{"formula": "perovskite (BaZrO3)_8 containing 1 substitutional Ce at Zr positions", "case": "R-3, stress-free", "xc": "r2SCAN+rVV10", "remark": "not checked against measurements", "mean bond length of Ba [Å]": 2.941, "shortest bond of Ba [Å]": 2.737, "effective coordination number of Ba": 11.1, "largest displacement of Ba from its ideal site [Å]": 0.06, "mean bond length of Zr [Å]": 2.106, "shortest bond of Zr [Å]": 2.057}
{"formula": "perovskite BaZrO3 with 2 Ga for Zr and 1 O vacancy in 8 formula units", "case": "lowest arrangement found, stress-free, space group Amm2", "xc": "r2SCAN+rVV10", "remark": "not checked against measurements; its symmetry isn't settled", "mean bond length of Ba [Å]": 2.931, "shortest bond of Ba [Å]": 2.862, "effective coordination number of Ba": 11.4, "largest displacement of Ba from its ideal site [Å]": 0.05, "mean bond length of Zr [Å]": 2.090, "shortest bond of Zr [Å]": 2.056}
{"formula": "Ruddlesden–Popper (RP) compound Ba4Zr3O10", "case": "(001) film at +2% biaxial strain, Cmce (No. 64, formerly Cmca)", "xc": "r2SCAN+rVV10", "remark": "not checked against measurements", "mean bond length of Ba [Å]": 2.928, "shortest bond of Ba [Å]": 2.606, "effective coordination number of Ba": 10.1, "largest displacement of Ba from its ideal site [Å]": 0.04, "mean bond length of Zr [Å]": 2.118, "shortest bond of Zr [Å]": 2.066}
{"formula": "BaTiO3 in the perovskite structure with 6 Ca and 6 Zr substituting for Ba and Ti, respectively, per 8 f.u.", "case": "single SQS cell, no applied stress, Cc space group", "xc": "r2SCAN+rVV10", "remark": "not checked against measurements", "mean bond length of Ba [Å]": 2.816, "shortest bond of Ba [Å]": 2.585, "effective coordination number of Ba": 9.8, "largest displacement of Ba from its ideal site [Å]": 0.07, "mean bond length of Ca [Å]": 2.467, "shortest bond of Ca [Å]": 2.288}
{"formula": "perovskite BaZrO3:Ga,Nb (1 Ga_Zr + 1 Nb_Zr per 8 f.u.)", "case": "lowest-energy arrangement identified, zero stress, space group C2/m", "xc": "r2SCAN+rVV10", "remark": "not checked against measurements; its symmetry isn't settled", "mean bond length of Ba [Å]": 2.937, "shortest bond of Ba [Å]": 2.880, "effective coordination number of Ba": 11.9, "largest displacement of Ba from its ideal site [Å]": 0.07, "mean bond length of Zr [Å]": 2.090, "shortest bond of Zr [Å]": 2.059}